Simulation summary

When the (001) surface of Zr3AsTe3 in P21/m is calculated with r²SCAN (remark: on (001), next to Zr), the energy of H2O's fragments side by side in r2SCAN is -0.18 eV.

When orthorhombic LaFeO<sub>3</sub> is calculated with r2SCANh, the calculated band gap is 3.11 eV.

When the CaRh<sub>2</sub>B<sub>2</sub> (111) surface in Fddd (slab: large) is calculated with RPBE, the adsorption energy of O by RPBE is -1.85 eV.

We ran r²SCAN on tetragonal Ti2AgBe2 (111) in P4/mbm and found that its work function is 3.99 eV.

When Fe<sub>4</sub>Pt<sub>5</sub>Zn in C2/m (elements: metals) is calculated with r²SCAN, the energy of the cheapest swap of two unlike atoms is -0.24 eV.

When CsPt in P6<sub>3</sub>/mmc is calculated with r²SCAN, the energy of formation is -0.09 eV/atom.

When La<sub>4</sub>Sc<sub>4</sub>CO<sub>10</sub> in C2/m is calculated with r²SCAN, the energy of formation is -3.32 eV/atom.

We ran r²SCAN on ScTi<sub>2</sub>Al<sub>5</sub> in I4/mmm and found that its density is 3.44 g/cm³, its energy above competing phases is 22 meV/atom, its cohesive energy is 4.38 eV/atom and its states at Fermi level is 0.54 per eV per atom.

We ran HSE06 on CsNaCdS<sub>2</sub> in I-4m2 and found that its net moment is 0.00 μB/atom.

We ran r²SCAN on Zr31SiN32 in Pm-3m and found that its energy of formation is -1.85 eV/atom.

When P<sub>Si</sub> in sinoite (Si<sub>2</sub>ON<sub>2</sub>) is calculated with r2SCAN, against HSE06's band edges, the defect's donor level, below the conduction-band bottom is 1.91 eV, the defect's acceptor level, above the valence-band top is 4.70 eV and the defect's deepest level, from the nearer band edge is 1.91 eV.

When MnSn<sub>2</sub>O<sub>6</sub> in P4<sub>2</sub>/mnm is calculated with r2SCAN+U+rVV10, the energy of formation is -1.91 eV/atom.

We ran r²SCAN on MgNiSi<sub>2</sub>O<sub>6</sub> in C2/c and found that its calculated band gap is 3.34 eV.

We ran r²SCAN on ordered Mg<sub>0.5</sub>Hg<sub>0.5</sub>S in P-4m2 (remark: no self-trapped carrier was found) and found that its hole self-trapping energy is 0.00 eV.

When Sc<sub>2</sub>Nb<sub>3</sub>Ge<sub>3</sub> in Amm2 (species: O2) is calculated with r²SCAN, the energy given off on taking up O2 is 11.86 eV per molecule and the mass that the first step takes up as O2 is 3.3 %.

We ran r²SCAN on AgTi<sub>15</sub>N<sub>8</sub> in Imm2 and found that its volume is 12.5 Å³/atom.